First-principles data

r²SCAN with HSE06 band edges predicts that a Mg-site vacancy (VMg) in Mg5S4Se in I4/mmm (Wyckoff position 2a (0, 0, 0)) has a photoluminescence linewidth at room temperature for recombination of a conduction-band electron with the defect in charge state -1 of 0.42 eV.

r²SCAN with HSE06 band edges gives N incorporated on the O sublattice (NO) in Ca2Hf7O16 in R-3 (Wyck. 6c, x/a = 0, y/b = 0, z/c = 0.43) a photoluminescence linewidth at room temperature for recombination of a conduction-band electron with the defect in charge state 0 of 0.72 eV.

r²SCAN+rVV10 with HSE06 band edges gives Co incorporated on the Sc sublattice (CoSc) in CuS5Sb2Sc in Cmc21 a photoluminescence linewidth at room temperature for recombination of a conduction-band electron with the defect in charge state +1 of 0.23 eV.

r²SCAN with HSE06 band edges predicts that Y vacancy in Y2SiO5 in P21/c (site 4e at 0.03 0.13 0.23) has a photoluminescence linewidth at room temperature for recombination of a conduction-band electron with the defect in charge state -2 of 0.73 eV.

r²SCAN+rVV10 with HSE06 band edges predicts that a Te self-interstitial (Te_i) in AgInTe2 in I-42d has a photoluminescence linewidth at room temperature for recombination of a conduction-band electron with the defect in charge state +1 of 0.24 eV.

r²SCAN+rVV10 with HSE06 band edges predicts that N incorporated on the S sublattice (NS) in GePdS2Se in C2/m (atomic position 4i: 0.13, 0, 0.96) has a photoluminescence linewidth at room temperature for recombination of a conduction-band electron with the defect in charge state 0 of 0.24 eV.

r²SCAN with HSE06 band edges gives N on O's site in Ba2GaNbO6 in Fm-3m a photoluminescence linewidth at room temperature for recombination of a conduction-band electron with the defect in charge state 0 of 0.67 eV.

r²SCAN with HSE06 band edges predicts that vanadium incorporated on the Li sublattice in BeLiP in P4/nmm has an emission linewidth at room temperature for hole capture by the 0 charge state of 0.34 eV.

r²SCAN with HSE06 band edges gives Cl on O's site in normal spinel Mg2TiO4 in Fd-3m (remark: further charges may be stable) an emission linewidth at room temperature for hole capture by the 0 charge state of 0.67 eV.

r²SCAN with HSE06 band edges gives a Ga-site vacancy (VGa) in BiGa2S4 in P4/nnc (4d site at (0.25, 0.75, 0)) (remark: further charges may be stable) an emission linewidth at room temperature for hole capture by the -2 charge state of 0.59 eV.

r²SCAN with HSE06 band edges gives Br on S's site in BaPd2S4 in P21/m (site 2e at 0.8 0.25 0.51) a photoluminescence linewidth at room temperature for recombination of a conduction-band electron with the defect in charge state +1 of 0.33 eV.

r²SCAN with HSE06 band edges predicts that O vacancy in geikielite (MgTiO3) in R-3 (remark: further charges may be stable) has an emission linewidth at room temperature for hole capture by the +1 charge state of 0.68 eV.

r²SCAN+rVV10 with HSE06 band edges predicts that a F-site vacancy (VF) in F4Sn in I4/mmm (reduced coordinates (0, 0, 0.25), position 4e) has an emission linewidth at room temperature for hole capture by the 0 charge state of 0.78 eV.

DD-RSH-CAM gives Ta incorporated on the Ga sublattice (TaGa) in zinc-blende AsGa a photoluminescence linewidth at room temperature for recombination of a conduction-band electron with the defect in charge state +1 of 0.19 eV.

r²SCAN+rVV10 with HSE06 band edges predicts that a Hg-site vacancy (VHg) in HgMgSe4Zn2 in I-42m (remark: further charges may be stable) has a photoluminescence linewidth at room temperature for recombination of a conduction-band electron with the defect in charge state -1 of 0.38 eV.

r²SCAN with HSE06 band edges gives a Na-site vacancy (VNa) in NaO2Pr in I41/amd (remark: further charges may be stable) a photoluminescence linewidth at room temperature for recombination of a conduction-band electron with the defect in charge state 0 of 0.50 eV.